First-principles data

According to r²SCAN, SrCu4Ag (space group Cmmm) has a G of 33 GPa and an elastic modulus (E) of 88 GPa. At the revTPSS level, fcc Ca shows a density ρ of 1.59 g/cm3 and a density of states at the Fermi energy of 1.38 per eV per atom. As measured, it has a density of 1.55 g/cm³ (α, 300 K).